First-principles data

Crystal; Space group; Functional; Result
rhombohedral ZnAl4As4Se; R3m, No. 160; r²SCAN; "NN Zn–As separation 2.40 Å; NN Al–Se separation 2.42 Å; NN Al–As separation 2.45 Å"
tetragonal ZnIn2CrF6; I4/mmm, No. 139; r²SCAN+U; "NN Zn–F separation 1.98 Å; NN Cr–F separation 1.99 Å; NN In–F separation 2.89 Å"
tetragonal BaAu2F8; I-4, No. 82; r²SCAN; "NN Au–F separation 1.91 Å; NN Ba–F separation 2.59 Å"
orthorhombic BaZnCl4; Pbcn, No. 60; r²SCAN+rVV10; "NN Zn–Cl separation 2.26 Å; NN Ba–Cl separation 3.14 Å"
tetragonal EuClF (europium(II) chloride fluoride); P4/nmm, No. 129; r²SCAN; "NN Eu–F separation 2.50 Å; NN Eu–Cl separation 3.07 Å"
rhombohedral Rb6CaI8; R-3, No. 148; r²SCAN+rVV10; "NN Ca–I separation 3.15 Å; NN Rb–I separation 3.64 Å"
A15 Nb3Te; -; r²SCAN; "smallest niobium–niobium separation d_min 2.63 Å; NN Nb–Te separation 2.95 Å"
orthorhombic CsNaSnO3; Cmcm, No. 63; r²SCAN; "NN Sn–O separation 1.93 Å; NN Na–O separation 2.32 Å; NN Cs–O separation 2.97 Å"
tetragonal Ba2Ti2Fe2As4O; I4/mmm, No. 139; r²SCAN; "NN Ti–O separation 2.02 Å; NN Fe–As separation 2.44 Å; NN Ti–As separation 2.69 Å; NN Ba–As separation 3.43 Å"
orthorhombic Cu2VO5; Pnnm, No. 58; r²SCAN; "NN V–O separation 1.66 Å; NN Cu–O separation 1.84 Å"
stannite-type copper zinc silicon selenide; -; r²SCAN; "NN Si–Se separation 2.31 Å; NN Cu–Se separation 2.39 Å; NN Zn–Se separation 2.48 Å"
rhombohedral Cs4SrI6; R-3c, No. 167; r²SCAN+rVV10; "NN Sr–I separation 3.27 Å; NN Cs–I separation 3.78 Å"
tetragonal SrTa2O6 (strontium metatantalate); P4/mmm, No. 123; r²SCAN; "NN Ta–O separation 1.91 Å; NN Sr–O separation 2.71 Å"
hexagonal Mn3Sn; -; r²SCAN; "smallest manganese–manganese separation d_min 2.79 Å; NN Mn–Sn separation 2.87 Å"
monoclinic Ba2CoRuO6; C2/m, No. 12; r²SCAN+U; "NN Co–O separation 1.87 Å; NN Ru–O separation 1.92 Å; NN Ba–O separation 2.83 Å"
Ba3SeS2; P-3m1; r²SCAN+rVV10; "NN Ba–S separation 3.21 Å; NN Ba–Se separation 3.28 Å"
monoclinic SrLaMnNbO6; Pc, No. 7; r²SCAN+U; "NN Nb–O separation 1.97 Å; NN Mn–O separation 2.16 Å; NN La–O separation 2.39 Å; NN Sr–O separation 2.49 Å"
BaCoN3; C2/m; r²SCAN; "smallest nitrogen–nitrogen separation d_min 1.16 Å; NN Co–N separation 1.69 Å; NN Ba–N separation 2.75 Å"
tetragonal BaMo4O8(PO4)2; I-42m, No. 121; r²SCAN+U; "NN P–O separation 1.54 Å; NN Mo–O separation 1.69 Å; NN Ba–O separation 2.89 Å"
orthorhombic K3LuSb2; Ibam, No. 72; r²SCAN+rVV10; "NN Lu–Sb separation 2.97 Å; NN K–Sb separation 3.50 Å"
monoclinic LaMoO5; P2_1/c, No. 14; r²SCAN; "smallest oxygen–oxygen separation d_min 1.49 Å; NN Mo–O separation 1.74 Å; NN La–O separation 2.36 Å"
CaPdF5; C2/c; r²SCAN; "NN Pd–F separation 1.93 Å; NN Ca–F separation 2.20 Å"
monoclinic ZrTeO5; C2/c, No. 15; r²SCAN; "NN Te–O separation 1.86 Å; NN Zr–O separation 2.00 Å"
Ba2P2Se6; P21/c; r²SCAN+rVV10; "NN P–Se separation 2.18 Å; NN Ba–Se separation 3.35 Å"
monoclinic CaLaO2(O2); Cm, No. 8; r²SCAN; "smallest oxygen–oxygen separation d_min 1.34 Å; NN La–O separation 2.29 Å; NN Ca–O separation 2.35 Å"
Ga2MoO4(SeO3)2; Pnma; r²SCAN; "NN Se–O separation 1.69 Å; NN Mo–O separation 1.70 Å; NN Ga–O separation 1.93 Å"
tetragonal LaAg2BiO2Se2; P4mm, No. 99; r²SCAN; "NN Bi–O separation 2.34 Å; NN La–O separation 2.40 Å; NN Ag–Se separation 2.74 Å"
tetragonal CuInSiS4; I-4, No. 82; r²SCAN; "NN Si–S separation 2.13 Å; NN Cu–S separation 2.30 Å; NN In–S separation 2.49 Å"
LaNi2P2; I4/mmm; r²SCAN; "NN Ni–P separation 2.25 Å; NN La–P separation 3.15 Å"
orthorhombic BaSr3O4; Cmmm, No. 65; r²SCAN; "NN Sr–O separation 2.57 Å; NN Ba–O separation 2.68 Å"
monoclinic Ni(SCN)2 (nickel dithiocyanate); C2/m, No. 12; r²SCAN+rVV10; "NN C–N separation 1.16 Å; NN C–S separation 1.64 Å; NN Ni–N separation 1.95 Å"
cubic Ti3WN4; Pm-3m, No. 221; r²SCAN; "NN Ti–N separation 2.13 Å; NN W–N separation 2.13 Å"